At the TM level, the neutral Ti vacancy (VTi) in TiIrGe in P-62c (36 atoms per supercell) shows an electronic DOS in a window of about ±0.4 eV centered on the Fermi energy of 0.503 states/eV per atom.
According to r2SCAN, a substitutional F impurity at the O site (FO) (4-fold site) in ScHf₂NbO₈ in C2 (1 of 16 replaced) has a substitutional energy of 0.2 eV.
At the PET-MAD-S 1.6 (machine-learned potential) level, Sr₆Ca₆SnSi₅ in P-6 shows a polycrystalline transverse sound velocity of 2.797 km s⁻¹ and an elastic Debye temperature θD of 293.7 K.
According to r2SCAN, a substitutional Pb impurity at the Bi site (PbBi) (3-fold site) in Bi₄As₃ in R-3m (1 of 16 replaced) has an electronic DOS in a window of about ±0.4 eV centered on the Fermi energy of 0.486 states/eV per atom.